1. (10-10) hexagonal InAlO3 surface (#194), thickness t = 11.3 Å: optB88-vdW (remark: doubtful: it includes the strain energy of another functional's geometry) surface energy 1.20 J/m²
2. WMo3N4 (P-6m2), neutral N vacancy (next to 3 Mo and 3 W), 32-atom cell: DFT-PBEsol mean outward shift of the defect site's first shell of neighbours -0.015 Å, largest shift of a host atom 0.026 Å
3. trigonal ordered MoS0.5Te1.5 (#156), Sb_Te defect (site 3 of 3), 16.7% Sb doping: MS2 (remark: doubtful) net spin moment of the cell 0.226 μB, largest spin moment on one atom 0.145 μB
4. monoclinic SnAl2Ga2O8 (#12): DFT-PBE bulk modulus 148 GPa
5. (110) rutile germanium(IV) oxide surface, thickness t = 12.5 Å: AM05 electron affinity 6.36 eV
6. NbW (Cmmm), (100) surface, 9.6 Å film: DFT-PBEsol density of states within about 0.2 eV of the Fermi level 1.247 states/eV per atom
7. orthorhombic MoP2 (molybdenum diphosphide) (#36): DFT-PBEsol density of states within about 0.2 eV of the Fermi level 0.165 states/eV per atom
8. (100) β-GaInO3 surface, thickness t = 12.7 Å: DFT-PBE (remark: doubtful: it includes the strain energy of another functional's geometry) surface energy 0.36 J/m²